1. RbSnTe2 [I4/mcm]: HSE06 (remark: doubtful: it includes the strain energy of another functional's geometry) formation energy from the elements -0.6 eV per atom
2. SnPt2S2Se4 [P3m1]: vdW-DF3-opt1 (remark: doubtful: it includes the strain energy of another functional's geometry) formation energy from the elements -0.4 eV per atom
3. Na2ScSbSe4 [P2/m]: LDA (remark: doubtful: it includes the strain energy of another functional's geometry) formation energy from the elements -1.1 eV per atom
4. Rb2CoF6 [Fm-3m]: PBEsol (remark: doubtful) formation energy from the elements -2.3 eV per atom
5. La3Co2Sn7 [Cmmm]: PBEsol formation energy from the elements -0.6 eV per atom
6. MnAu4CuGa2 [P4/mmm]: SCAN (remark: not the ground state; doubtful: it includes the strain energy of another functional's geometry) formation energy from the elements -0.2 eV per atom
7. MnZnCd2In3 [C2/m]: MACE-MPA-0 (machine-learned potential) formation energy from the elements 0.1 eV per atom
8. SrCaSnPbTe4 [P2/m]: PBEsol formation energy from the elements -1.0 eV per atom
9. CaMgW4O10 [Amm2]: r²SCAN formation energy from the elements -2.1 eV per atom
10. MnCuCoAl [F-43m]: r2SCAN+rVV10 formation energy from the elements -0.3 eV per atom
11. VRuNiPt [Pmmm]: r²SCAN formation energy from the elements -0.3 eV per atom
12. Mg2Cd3S3Te2 [R3m]: r²SCAN formation energy from the elements -0.9 eV per atom
13. BaSi7P10 [P1]: SCAN (remark: doubtful: it includes the strain energy of another functional's geometry) formation energy from the elements -0.4 eV per atom
14. BaHfP2 [P4/nmm]: PET-OMat-S (machine-learned potential) formation energy from the elements -1.1 eV per atom
15. PuGa3 [Pm-3m]: r²SCAN formation energy from the elements -0.5 eV per atom
16. C6H6N2O2Se [P-1]: rVV10 formation energy from the elements -0.2 eV per atom
17. PdSiS [Pca21]: BEEF-vdW formation energy from the elements -0.5 eV per atom
18. La5OsSe4 [I4/m]: PET-OMat-S (machine-learned potential) formation energy from the elements -1.6 eV per atom
19. Ag3PO4 [P-43m]: PBEsol formation energy from the elements -1.1 eV per atom [expt.: Ag3PO4 (P-43n): formation enthalpy = -988.31 kJ/mol]
20. Mg2CdGe4O7 [R3m]: PBEsol formation energy from the elements -1.3 eV per atom
21. Ba2Al2O5 [P4/mmm]: LDA formation energy from the elements -3.1 eV per atom
22. RuWO5 [C2/c]: r²SCAN formation energy from the elements -1.6 eV per atom
23. BaAg2SbSi [I4mm]: r²SCAN formation energy from the elements -0.4 eV per atom
24. Zr3Ga2 [P4/mbm]: LDA formation energy from the elements -0.6 eV per atom